Calculated properties

rhombohedral YAlGa2N4 (space group No. 166) by GGA-PBEsol → theoretical band gap 0.96 eV
rhombohedral ordered Ge0.125Si0.875 (space group No. 146), substitutional aluminum impurity at the silicon site (site 1 of 3), -1.5% biaxial strain in the (0001) plane (cubic {111}), 1 in 28 substituted by DFT-LDA → density of states within about 0.4 eV of the Fermi energy 0.146 states/eV per atom
triclinic ordered Sb2Se0.5Te2.5 (space group No. 2), neutral vacant antimony site (next to 1 Se and 5 Te), vs. pure elements, 30 atoms/cell by PET-OMat-S (machine-learned potential) (remark: doubtful: it includes the strain energy of another functional's geometry) → defect formation energy 1.20 eV
monoclinic ordered Sb2Se1.5Te1.5 (space group No. 12) by PET-OMat-S (machine-learned potential) → bulk modulus K 18 GPa
hexagonal HfMoN2 (space group No. 187) by GGA-PBEsol → density of states within about 0.4 eV of the Fermi energy 0.277 states/eV per atom
tetragonal CaMgSe2 (space group No. 123) by GGA-PBEsol → bulk modulus K 57 GPa
orthorhombic GeAsSe (space group No. 52), isolated sheet, layer count 2 by PBEsol+D3(BJ) → electron effective mass m* 0.50 m_e
orthorhombic InGaAlAs3 (space group No. 44), (100) facet, t_film = 8.2 Å by DFT-LDA → E_vac − E_CBM 4.14 eV
monoclinic TaMoS2Te2 (space group No. 8), isolated sheet, 1 layer thick by DFT-LDA → theoretical band gap 0.00 eV
Al2Cd, (100) film, about 9 Å thick ({110} on the underlying cubic axes) by GGA-PBE → a-axis lattice constant 3.038 angstrom, length of lattice vector b 12.32 angstrom, average nearest-neighbor distance 2.815 angstrom, separation of the outermost nuclei along the surface normal 7.623 angstrom
orthorhombic HfMoAs2 (space group No. 44), (010) facet, t_film = 7.1 Å by r²SCAN (remark: doubtful: it includes the strain energy of another functional's geometry) → E_surf 1.82 J/m²
orthorhombic RbO (space group No. 71), (010) facet, t_film = 11.9 Å by GGA-PBEsol → E_vac − E_VBM 2.53 eV